K3Nb3O6(BO3)2 (P-62m), (10-10) surface, ending in half a plane of O over K by r2SCAN => γ<sub>surf</sub> 1.03 J/m²
OSeZn<sub>2</sub>(102) surface (No. 122), Zn termination above Zn<sub>2</sub>O<sub>2</sub>Se<sub>2</sub> by r2SCAN => γ<sub>surf</sub> 0.55 J/m²
SmAsS (Pnma), (010) surface, ending in SmAsS over SmAsS by r2SCAN => γ<sub>surf</sub> 1.05 J/m²
Ba<sub>2</sub>OTe(101) surface (No. 129), Te termination above Ba by r²SCAN+rVV10 => γ<sub>surf</sub> 0.77 J/m²
BaMo<sub>2</sub>O<sub>12</sub>P<sub>3</sub>(10-14) surface (No. 167), 2 O termination above Mo by r2SCAN => γ<sub>surf</sub> 0.89 J/m²
Ga<sub>2</sub>La<sub>3</sub>Sn<sub>3</sub>(110) surface (No. 63), Sn termination above Sn and 2 La by r2SCAN => γ<sub>surf</sub> 0.96 J/m²
FeO<sub>3</sub>Si(010) surface (No. 15), FeO<sub>2</sub> termination above Fe by r²SCAN+U => γ<sub>surf</sub> 0.85 J/m²
kyawthuite (BiO<sub>4</sub>Sb), (100) slab, a half-occupied layer of Bi termination above O by r2SCAN => γ<sub>surf</sub> 0.75 J/m²
IrSc<sub>3</sub>Zn<sub>2</sub>(130) surface (No. 65), a half-occupied layer of Sc termination above IrZn<sub>2</sub> by r2SCAN => γ<sub>surf</sub> 1.76 J/m²
Mg<sub>2</sub>O<sub>5</sub>W(100) surface (No. 63), Mg2O5W termination above Mg2O5W by r2SCAN => γ<sub>surf</sub> 0.79 J/m²
rhombohedral AsF<sub>6</sub>Na(10-14) surface, F termination above F by r2SCAN => γ<sub>surf</sub> 0.24 J/m²
eta-MgZn<sub>2</sub>(10-10) surface (No. 194), Mg<sub>2</sub>Zn termination above 2 Zn by r2SCAN => γ<sub>surf</sub> 0.92 J/m²
F<sub>6</sub>In<sub>2</sub>Si(013) surface (No. 69), In termination above F, F and SiF<sub>2</sub> by r²SCAN+rVV10 => γ<sub>surf</sub> 0.22 J/m²
Cu<sub>2</sub>MgS<sub>2</sub>Se<sub>2</sub>Si(30-1) surface (No. 5), CuSeS termination above MgSi by r2SCAN => γ<sub>surf</sub> 0.55 J/m²
KMgP (P4/nmm), (101) surface, ending in K over Mg by r2SCAN => γ<sub>surf</sub> 0.54 J/m²
O<sub>8</sub>Ru<sub>2</sub>Sr(10-11) surface (No. 148), O termination above RuO by r2SCAN => γ<sub>surf</sub> 0.22 J/m²